formula  system  functional  remark  result
wet-etch step in which HF in water breaks the Ga-P bond of the GaP cluster model GaCl2(H2O)-PH2  3 further explicit waters, etchant at 1 mol/L, a path on which the metal first binds the new group  ωB97M-V/SMD//B3LYP-D4  this method missed its lab check; the change with temperature is unreliable; the metal has fewer neighbors than in many solids, so may react far more easily than its film; the metal may hold too few waters; ωB97M-V's barriers on metals are below measured ones  free energy of activation ΔG_act (80 °C, max. rise from reactants or any prior minimum) 55.7 kJ/mol; per-bond log10 TST rate (rate in s⁻¹) for 1 M etchant at T = 80 °C 4.6
the aqueous cleavage of the Si-Si bond of SiF-Si under the dimer of a nine-atom cage cut from Si(100) and capped with H (a cluster model of silicon) by HF2⁻  3 further explicit waters, etchant at 1 mol/L, associative path  ωB97M-V/SMD//B3LYP-D4  this method missed its lab check; the change with temperature is unreliable; rough, as its top isn't a saddle; B3LYP-D4 and ωB97M-V disagree, so the saddle may be misplaced  free energy of activation ΔG_act (80 °C, max. rise from reactants or any prior minimum) 74.6 kJ/mol; per-bond log10 TST rate (rate in s⁻¹) for 1 M etchant at T = 80 °C 1.8
the aqueous cleavage of the Al-F bond of AlF2(H2O)3-F by F⁻  3 further explicit waters, etchant at 1 mol/L, a path on which the metal first binds the new group  ωB97M-V/SMD//B3LYP-D4  this method missed its lab check; the change with temperature is unreliable; ωB97M-V's barriers on metals are below measured ones  free energy of activation ΔG_act (80 °C, max. rise from reactants or any prior minimum) 46.5 kJ/mol; per-bond log10 TST rate (rate in s⁻¹) for 1 M etchant at T = 80 °C 6.0
acidic hydrolysis of Si(NHSiH3)(OSiH3)(OH)-NHSiH3 (a SiON cluster model) at the Si-N bond by H3O⁺ in aqueous solution  3 further explicit waters, etchant at 1 mol/L, associative path  ωB97M-V/SMD//B3LYP-D4  this method missed its lab check; the change with temperature is unreliable; ωB97M-V's Si-N barriers are far below those from measured etch rates  free energy of activation ΔG_act (80 °C, max. rise from reactants or any prior minimum) 64.1 kJ/mol; per-bond log10 TST rate (rate in s⁻¹) for 1 M etchant at T = 80 °C 3.4; free energy of activation ΔG_act (160 °C, max. rise from reactants or any prior minimum) 82.9 kJ/mol; per-bond log10 TST rate (rate in s⁻¹) for 1 M etchant at T = 160 °C 3.0
the aqueous cleavage of the Si-O bond of Si(OH)F2-OSi(OH)3 (a cluster model of SiO2) by F⁻  3 further explicit waters, etchant at 1 mol/L, associative path  ωB97M-V/SMD//B3LYP-D4  this method missed its lab check; the change with temperature is unreliable  free energy of activation ΔG_act (80 °C, max. rise from reactants or any prior minimum) 74.0 kJ/mol; per-bond log10 TST rate (rate in s⁻¹) for 1 M etchant at T = 80 °C 1.9
Si–N bond rupture upon H2SO4 attack on the silicon nitride model compound Si(NH2)3-NH2 in aqueous media  3 further explicit waters, etchant at 1 mol/L, its parts already together, associative path  ωB97M-V/SMD//B3LYP-D4  this method missed its lab check; the change with temperature is unreliable; ωB97M-V's Si-N barriers are far below those from measured etch rates  ΔG‡(80 °C, largest rise from reactants or any earlier minimum, incl. off-path) 42.1 kJ/mol; lg(k/s⁻¹) per bond from Eyring theory at 80 °C and c(preassociated etchant) = 1 mol/L 6.6; ΔG‡(160 °C, largest rise from reactants or any earlier minimum, incl. off-path) 40.2 kJ/mol; lg(k/s⁻¹) per bond from Eyring theory at 160 °C and c(preassociated etchant) = 1 mol/L 8.1
wet-etch step in which aqueous OH⁻ cleaves the Si-Si bond of the Si(OSiH3)2(SiH3)-SiH3 cluster representing the silicon underlying the native oxide  3 further explicit waters, etchant at 1 mol/L, associative path  ωB97M-V/SMD//B3LYP-D4  this method missed its lab check; the change with temperature is unreliable; rough, as its top isn't a saddle  free energy of activation ΔG_act (80 °C, max. rise from reactants or any prior minimum) 46.3 kJ/mol; per-bond log10 TST rate (rate in s⁻¹) for 1 M etchant at T = 80 °C 6.0
splitting of SiF3–CH3 (a cluster mimicking low-k organosilica) at the Si–C bond by HF under aqueous conditions  6 further explicit waters, etchant at 1 mol/L, associative path  ωB97M-V/SMD//B3LYP-D4  this method missed its lab check; the change with temperature is unreliable  free energy of activation ΔG_act (80 °C, max. rise from reactants or any prior minimum) 151.2 kJ/mol; per-bond log10 TST rate (rate in s⁻¹) for 1 M etchant at T = 80 °C -9.5
Si-H bond cleavage in Si(OSiH3)3-H (cluster model of Si native oxide) by aqueous OH⁻  3 further explicit waters, etchant at 1 mol/L, associative path  ωB97M-V/SMD//B3LYP-D4  this method missed its lab check; the change with temperature is unreliable  free energy of activation ΔG_act (80 °C, max. rise from reactants or any prior minimum) 57.0 kJ/mol; per-bond log10 TST rate (rate in s⁻¹) for 1 M etchant at T = 80 °C 4.4
cleavage of the Si–O bond of Si(OSiH3)2(CH3)–OSiH3, a molecular model of a low-κ organosilicate dielectric, by HF together with H3PO4 in water  3 further explicit waters, etchant at 1 mol/L, its parts already together, associative path  ωB97M-V/SMD//B3LYP-D4  this method missed its lab check; the change with temperature is unreliable  free energy of activation ΔG_act (80 °C, max. rise from reactants or any prior minimum) 85.8 kJ/mol; lg(k/s⁻¹) per bond from Eyring theory at 80 °C and c(preassociated etchant) = 1 mol/L 0.2; free energy of activation ΔG_act (160 °C, max. rise from reactants or any prior minimum) 102.3 kJ/mol; lg(k/s⁻¹) per bond from Eyring theory at 160 °C and c(preassociated etchant) = 1 mol/L 0.6
aqueous reaction between the HF2⁻ anion and SiH3-Cl that breaks the Si–Cl bond  3 further explicit waters, etchant at 1 mol/L, associative path  ωB97M-V/SMD//B3LYP-D4  this method missed its lab check; the change with temperature is unreliable; rough, as its top isn't a saddle  free energy of activation ΔG_act (80 °C, max. rise from reactants or any prior minimum) 32.3 kJ/mol; per-bond log10 TST rate (rate in s⁻¹) for 1 M etchant at T = 80 °C 8.1
Si-Cl cleavage reaction between the HF2⁻ anion and halogen-etched silicon in aqueous media (cluster model: SiH(SiH3)2-Cl)  3 further explicit waters, etchant at 1 mol/L, associative path  ωB97M-V/SMD//B3LYP-D4  this method missed its lab check; the change with temperature is unreliable; rough, as its top isn't a saddle  free energy of activation ΔG_act (80 °C, max. rise from reactants or any prior minimum) 37.0 kJ/mol; per-bond log10 TST rate (rate in s⁻¹) for 1 M etchant at T = 80 °C 7.4
aqueous oxidation of the Si-Si bond of Si(OH)3-SiH3 (a cluster model of silicon) by H2O2 with F⁻  3 further explicit waters, etchant at 1 mol/L, its parts already together, multistep oxidation  ωB97M-V/SMD//B3LYP-D4  this method missed its lab check; the change with temperature is unreliable  free energy of activation ΔG_act (80 °C, max. rise from reactants or any prior minimum) 88.4 kJ/mol; lg(k/s⁻¹) per bond from Eyring theory at 80 °C and c(preassociated etchant) = 1 mol/L -0.2
Si-Si bond cleavage in Si(OH)3-SiH3 (a cluster model of silicon) by HF in aqueous solution  3 further explicit waters, etchant at 1 mol/L, associative path  ωB97M-V/SMD//B3LYP-D4  this method missed its lab check; the change with temperature is unreliable  free energy of activation ΔG_act (80 °C, max. rise from reactants or any prior minimum) 81.4 kJ/mol; per-bond log10 TST rate (rate in s⁻¹) for 1 M etchant at T = 80 °C 0.8
aqueous oxidation of the Ge-Ge bond of GeH2(GeH3)-GeH3 (a cluster model of germanium) by H2O2 with F⁻  3 further explicit waters, etchant at 1 mol/L, its parts already together, one-step oxidation  ωB97M-V/SMD//B3LYP-D4  this method missed its lab check; the change with temperature is unreliable; probably too high, as this functional overestimates saddles with a long O-O bond; ωB97M-V's barriers for Ge and SiGe are far above those from measured etch rates  free energy of activation ΔG_act (80 °C, max. rise from reactants or any prior minimum) 180.8 kJ/mol; lg(k/s⁻¹) per bond from Eyring theory at 80 °C and c(preassociated etchant) = 1 mol/L -13.9
aqueous-phase scission of the Si-C linkage by F⁻ in the Si(CH3)3-CH3 cluster representing a low-κ organosilicate dielectric  3 further explicit waters, etchant at 1 mol/L, direct path with no adduct  ωB97M-V/SMD//B3LYP-D4  this method missed its lab check; the change with temperature is unreliable; B3LYP-D4 and ωB97M-V disagree, so the saddle may be misplaced  free energy of activation ΔG_act (80 °C, max. rise from reactants or any prior minimum) 204.5 kJ/mol; per-bond log10 TST rate (rate in s⁻¹) for 1 M etchant at T = 80 °C -17.4
the aqueous cleavage of the Ga-As bond of Ga(OH)2(H2O)-AsH2 (a cluster model of GaAs) by acid hydrolysis with H3O⁺  3 further explicit waters, etchant at 1 mol/L, hydrolysis  ωB97M-V/SMD//B3LYP-D4  this method missed its lab check; the change with temperature is unreliable; the metal has fewer neighbors than in many solids, so may react far more easily than its film; the metal may hold too few waters; ωB97M-V's barriers on metals are below measured ones  free energy of activation ΔG_act (80 °C, max. rise from reactants or any prior minimum) 74.6 kJ/mol; per-bond log10 TST rate (rate in s⁻¹) for 1 M etchant at T = 80 °C 1.8; free energy of activation ΔG_act (160 °C, max. rise from reactants or any prior minimum) 92.3 kJ/mol; per-bond log10 TST rate (rate in s⁻¹) for 1 M etchant at T = 160 °C 1.8
Si–N bond-breaking reaction between NH2O⁻ and a cluster mimicking silicon nitride (SiF3-N(SiH3)2) under aqueous conditions  3 further explicit waters, etchant at 1 mol/L, associative path  ωB97M-V/SMD//B3LYP-D4  this method missed its lab check; the change with temperature is unreliable; rough, as its top isn't a saddle; ωB97M-V's Si-N barriers are far below those from measured etch rates  free energy of activation ΔG_act (80 °C, max. rise from reactants or any prior minimum) 279.6 kJ/mol; per-bond log10 TST rate (rate in s⁻¹) for 1 M etchant at T = 80 °C -28.5
SiGe etching in water (cluster Si(GeH3)(OH)2-GeH3, Si-Ge bond broken by 2 HF)  3 further explicit waters, etchant at 1 mol/L, its parts already together, associative path  ωB97M-V/SMD//B3LYP-D4  this method missed its lab check; the change with temperature is unreliable; ωB97M-V's barriers for Ge and SiGe are far above those from measured etch rates  free energy of activation ΔG_act (80 °C, max. rise from reactants or any prior minimum) 74.1 kJ/mol; lg(k/s⁻¹) per bond from Eyring theory at 80 °C and c(preassociated etchant) = 1 mol/L 1.9
the aqueous cleavage of the Si-Ge bond of SiH(SiH3)2-GeH3 (a cluster model of SiGe) by F⁻  3 further explicit waters, etchant at 1 mol/L, associative path  ωB97M-V/SMD//B3LYP-D4  this method missed its lab check; the change with temperature is unreliable; ωB97M-V's barriers for Ge and SiGe are far above those from measured etch rates  free energy of activation ΔG_act (80 °C, max. rise from reactants or any prior minimum) 102.6 kJ/mol; per-bond log10 TST rate (rate in s⁻¹) for 1 M etchant at T = 80 °C -2.3
the aqueous oxidation of the Si-Si bond of Si(OH)3-SiH3 (a cluster model of silicon) by HO2⁻  no further explicit waters, etchant at 1 mol/L, multistep oxidation  ωB97M-V/SMD//B3LYP-D4  this method missed its lab check; the change with temperature is unreliable; with so few waters the separated reactants lie too high, so the etchant seems too reactive  free energy of activation ΔG_act (80 °C, max. rise from reactants or any prior minimum) 31.8 kJ/mol; per-bond log10 TST rate (rate in s⁻¹) for 1 M etchant at T = 80 °C 8.2
cleavage of the Si–F bond in Si(SiH3)3–F (a cluster model of halogen-etched silicon) by H3PO4 in aqueous solution  3 further explicit waters, etchant at 1 mol/L, associative path  ωB97M-V/SMD//B3LYP-D4  this method missed its lab check; the change with temperature is unreliable  free energy of activation ΔG_act (80 °C, max. rise from reactants or any prior minimum) 72.8 kJ/mol; per-bond log10 TST rate (rate in s⁻¹) for 1 M etchant at T = 80 °C 2.1; free energy of activation ΔG_act (160 °C, max. rise from reactants or any prior minimum) 89.5 kJ/mol; per-bond log10 TST rate (rate in s⁻¹) for 1 M etchant at T = 160 °C 2.2
H3O⁺-mediated Ga–P bond hydrolysis in Ga(OH)2(H2O)–PH2 (GaP cluster model) in aqueous solution  2 further explicit waters, etchant at 1 mol/L, hydrolysis  ωB97M-V/SMD//B3LYP-D4  this method missed its lab check; the change with temperature is unreliable; the metal has fewer neighbors than in many solids, so may react far more easily than its film; the metal may hold too few waters; ωB97M-V's barriers on metals are below measured ones  free energy of activation ΔG_act (80 °C, max. rise from reactants or any prior minimum) 71.5 kJ/mol; per-bond log10 TST rate (rate in s⁻¹) for 1 M etchant at T = 80 °C 2.3; free energy of activation ΔG_act (160 °C, max. rise from reactants or any prior minimum) 72.8 kJ/mol; per-bond log10 TST rate (rate in s⁻¹) for 1 M etchant at T = 160 °C 4.2
wet chemical oxidation of the Ge-Sn bond in GeSn (cluster model GeH3-SnH3) by HO2⁻ in water  3 further explicit waters, etchant at 1 mol/L, one-step oxidation  ωB97M-V/SMD//B3LYP-D4  this method missed its lab check; the change with temperature is unreliable  free energy of activation ΔG_act (80 °C, max. rise from reactants or any prior minimum) 116.6 kJ/mol; per-bond log10 TST rate (rate in s⁻¹) for 1 M etchant at T = 80 °C -4.4
the aqueous oxidation of the Ge-Ge bond of GeH2(GeH3)-GeH3 (a cluster model of germanium) by H2O2 with HCl  3 further explicit waters, etchant at 1 mol/L, its parts already together, one-step oxidation  ωB97M-V/SMD//B3LYP-D4  this method missed its lab check; the change with temperature is unreliable; probably too high, as this functional overestimates saddles with a long O-O bond; ωB97M-V's barriers for Ge and SiGe are far above those from measured etch rates  free energy of activation ΔG_act (80 °C, max. rise from reactants or any prior minimum) 164.7 kJ/mol; lg(k/s⁻¹) per bond from Eyring theory at 80 °C and c(preassociated etchant) = 1 mol/L -11.5
the aqueous cleavage of the Si-Si bond of SiH3-SiH3 (a cluster model of silicon) by two HF  3 further explicit waters, etchant at 1 mol/L, its parts already together, direct path with no adduct  ωB97M-V/SMD//B3LYP-D4  this method missed its lab check; the change with temperature is unreliable  free energy of activation ΔG_act (80 °C, max. rise from reactants or any prior minimum) 126.8 kJ/mol; lg(k/s⁻¹) per bond from Eyring theory at 80 °C and c(preassociated etchant) = 1 mol/L -5.9
breaking of the Ge-H bond by aqueous OH⁻ in germanium modeled as the cluster GeH(GeH3)2-H  1 further explicit water, etchant at 1 mol/L, direct path with no adduct  ωB97M-V/SMD//B3LYP-D4  this method missed its lab check; the change with temperature is unreliable; with so few waters the separated reactants lie too high, so the etchant seems too reactive; ωB97M-V's barriers for Ge and SiGe are far above those from measured etch rates  free energy of activation ΔG_act (80 °C, max. rise from reactants or any prior minimum) 107.4 kJ/mol; per-bond log10 TST rate (rate in s⁻¹) for 1 M etchant at T = 80 °C -3.0
SiH(OH)-Si bond cleavage on model Si(100) (edge of a Si10 cage, H caps, etchant: HF2⁻, solvent: water)  3 further explicit waters, etchant at 1 mol/L, associative path  ωB97M-V/SMD//B3LYP-D4  this method missed its lab check; the change with temperature is unreliable; the vibrations don't confirm a saddle  free energy of activation ΔG_act (80 °C, max. rise from reactants or any prior minimum) 62.5 kJ/mol; per-bond log10 TST rate (rate in s⁻¹) for 1 M etchant at T = 80 °C 3.6
the aqueous cleavage of the Si-O bond of Si(NHSiH3)2(OH)-OSiH3 (a cluster model of silicon oxynitride) by water (helped by H3PO4)  3 further explicit waters, etchant at 1 mol/L, associative path  ωB97M-V/SMD//B3LYP-D4  this method missed its lab check; the change with temperature is unreliable  free energy of activation ΔG_act (80 °C, max. rise from reactants or any prior minimum) 77.9 kJ/mol; per-bond log10 TST rate (rate in s⁻¹) for 1 M etchant at T = 80 °C 1.3; free energy of activation ΔG_act (160 °C, max. rise from reactants or any prior minimum) 96.4 kJ/mol; per-bond log10 TST rate (rate in s⁻¹) for 1 M etchant at T = 160 °C 1.3
the aqueous cleavage of the Si-H bond of Si(OH)F2-H by HF2⁻  3 further explicit waters, etchant at 1 mol/L, associative path  ωB97M-V/SMD//B3LYP-D4  this method missed its lab check; the change with temperature is unreliable  ΔG‡(80 °C, largest rise from reactants or any earlier minimum, incl. off-path) 59.0 kJ/mol; per-bond log10 TST rate (rate in s⁻¹) for 1 M etchant at T = 80 °C 4.1
Si-N bond-breaking reaction in wet etching of silicon nitride (modeled as a Si(NH2)3-N(SiH3)2 cluster) by aqueous OH⁻ with N(CH3)4⁺  3 further explicit waters, etchant at 1 mol/L, its parts already together, associative path  ωB97M-V/SMD//B3LYP-D4  this method missed its lab check; the change with temperature is unreliable; ωB97M-V's Si-N barriers are far below those from measured etch rates  free energy of activation ΔG_act (80 °C, max. rise from reactants or any prior minimum) 69.1 kJ/mol; lg(k/s⁻¹) per bond from Eyring theory at 80 °C and c(preassociated etchant) = 1 mol/L 2.6
aqueous cleavage of the Si-Si bond of SiH3-SiH3 (a cluster model of silicon) by OH⁻ with N(CH3)4⁺  3 further explicit waters, etchant at 1 mol/L, its parts already together, associative path  ωB97M-V/SMD//B3LYP-D4  this method missed its lab check; the change with temperature is unreliable  free energy of activation ΔG_act (80 °C, max. rise from reactants or any prior minimum) 51.8 kJ/mol; lg(k/s⁻¹) per bond from Eyring theory at 80 °C and c(preassociated etchant) = 1 mol/L 5.2